| Compound | Symmetry | System | Functional | Remark | Result |
|---|---|---|---|---|---|
| bilayer of GaSe-type Ga2SSe (Se-Ga-Ga-S from the bottom) on PtSe2 in AbC AccA stacking | - | site order bottom to top, uppercase = anion, coherently strained layers | r2SCAN+rVV10 | not checked against measurements | valence band edge vs. the vacuum level above the top surface (at 0.21 of the way along Γ→K) -5.808 eV; share of the VBM partial charge density in layer 1 from the bottom 63 %; share of the VBM partial charge density in layer 2 from the bottom 37 %; conduction band minimum (CBM) relative to the top-side vacuum level, at 0.48 of the way from Γ to M -4.364 eV; layer 1 contribution to the CBM (layers counted from the bottom) 95 %; layer 2 contribution to the CBM (layers counted from the bottom) 5 % |
| amorphous In-Zn oxide (In:Zn = 5:1) | - | In atom (bonded to 6 O; 3.82 Å from the defect) at an O vacancy (charge 0; the missing O was bonded to 1 In and 2 Zn; nearest metals Zn at 1.6 Å, Zn at 1.6 Å, In at 1.8 Å, In at 3.1 Å and In at 3.6 Å) | DFT (r2SCAN) | not checked against measurements; a learned potential made the glass; with the core hole its sign may differ | In 1s XPS binding energy shift (initial-state approximation) referenced to the mean of all In sites in the defect-free film 0.02 eV; ΔEB(In 1s, initial state) with respect to the same site in the defect-free cell -0.07 eV |
| zincite (zinc(II) oxide) | - | arsenic replacing zinc (As_Zn), in the q = +3 charge state | PBEsol (partly with r2SCAN force constants) + T-matrix | not checked against measurements; the defect's scattering is probably a little low; a charged defect's resonance can depend on the cell's size | lowest resonant phonon-scattering frequency, sharp or broad, from the scattering phase shifts 2.3 THz |
| Ni₅₄Al₃₆C₁₀ with an amorphous structure | - | generated by melt quenching | DFT (PBEsol) | some light atoms bonded to each other; not fully relaxed; a learned potential made the glass | typical nearest-neighbor distance rNN among C atoms 3.04 Å; typical C–Al distance (closest Al to each C) 2.21 Å; typical C–Ni distance (closest Ni to each C) 1.88 Å; typical nearest-neighbor distance rNN among Al atoms 2.69 Å; typical Al–Ni distance (closest Ni to each Al) 2.35 Å; typical nearest-neighbor distance rNN among Ni atoms 2.45 Å |
| monoclinic gallia | - | defect pair of beryllium replacing gallium and germanium replacing gallium (Be_Ga–Ge_Ga), charge +1, at a 4-fold site of Ga, C1 symmetry, atom: the defect's Be, with 4 O as neighbours | HSE06 at r2SCAN's lattice | - | highest single-atom vibrational wavenumber with all other atoms frozen 723 cm^-1 |
| CH2 adsorbed on Ru(0001) precovered with 2.0 CH2CHCHCH2 per nm² | - | 1.02 nm² cell | rev-vdW-DF2 | - | net charge of the adsorbed species by Bader analysis -0.50 e; adsorption-induced work function shift Δφ -0.11 eV; highest unscaled harmonic adsorbate frequency ω_max 2923 cm^-1 |
| aqueous conversion of [Ce(CHO2)(H2O)7]²⁺ (dodecahedral, doublet, ligand bound by 1 carboxyl O) to [Ce(CHO2)(H2O)8]²⁺ (tricapped trigonal prismatic, doublet, ligand bound by 1 carboxyl O) | - | balanced by liquid water; ligand, in any protonation state: formate | r2SCAN-D4/SMD//B3LYP-D4 with no outer waters | not checked against measurements; Ce's f orbital was held fixed, which can move it by several kJ/mol | standard Gibbs energy change (ΔG°, 25 °C) 0.5 kJ/mol |
| clean Mo(110) surface | - | C atom (bonded to H, 2 C and Hf, and to Mo of the surface) of intact adsorbed HfCp(NMe2)3, at a coverage of 0.89/nm² | RPBE ΔSCF on r2SCAN+rVV10 geometries | its lab check passed, but had no case like this; partly dissociated, with a bond stretched by over 18% | EB(C 1s) (EF = 0, calibrated to one experimental line) 284.05 eV |
| silicon (100) surface in the 2×1 reconstruction with one fluorine atom at each end of every dimer | - | etch step (*Si)2SiF2 + Cl2(g) → (*Si)SiClF2 + *SiCl (Cl2 breaking the Si-Si back bond; once the site has reacted with 1 F2), in-plane cell area of 1.18 nm² | r2SCAN+rVV10 | this method missed its lab check on barriers; a lower path may exist; for an etchant aimed at that atom, though a free one may go elsewhere | E(TS) − E(adsorbed reactants) 0.57 eV; transition state energy ETS referenced to the free reactants 0.33 eV; overall activation barrier ΔE‡ (largest uphill difference between any state and a subsequent one) 0.57 eV |
| θ-Al2O3 | C2/m | Si on Al's site next to interstitial H, charge +1, spin 1/2, on the Al site with 4 O at a mean 1.77 Å, about C1 symmetry, nucleus: H with 1 O at 1.41 Å, part of the defect and with the most spin | hybrid DFT (HSE06) | this charge is never the stable one | ¹H A-tensor principal component of least magnitude 709 MHz; median-magnitude eigenvalue of A(¹H) 723 MHz; largest-magnitude eigenvalue of A(¹H) 760 MHz |
| Pmc21 MgZnO₂ doped with 1.3×10^21 cm^-3 Sn on Mg sites (6.25% substitution) | - | ordered alloy, neutral dopants in a periodic supercell, undoped r2SCAN lattice parameters, without SOC | TASK on r2SCAN geometries | not checked against measurements | ratio of doped to pristine conduction band velocity where EF would lie with one electron per dopant, corrected for the array's zone folding 0.79; spectral weight of the unfolded conduction band at the level corresponding to one electron per dopant 71 %; projection of the conduction band onto Sn atoms at the Fermi energy for one electron per dopant atom 8.5 %; host CB weight on the substitution site before doping (at EF for one electron per dopant) 0.5 % |
| the aqueous cleavage of the Y-O bond of Y(OH)2(H2O)-OSi(OH)3 (a cluster model of a silicate of Y) by HF2⁻ | - | 3 further explicit waters, etchant at 1 mol/L, a path on which the metal first binds the new group | ωB97M-V/C-PCM//B3LYP-D4 | this method missed its lab check; the change with temperature is unreliable; the metal has fewer neighbors than in many solids, so may react far more easily than its film; the metal may hold too few waters; ωB97M-V's barriers on metals are below measured ones; forms with a further bridge, which can be much lower, were left out | log10 of the reaction rate per bond in 1/s from the Eyring equation at 80 °C with 1 M etchant 7.8 |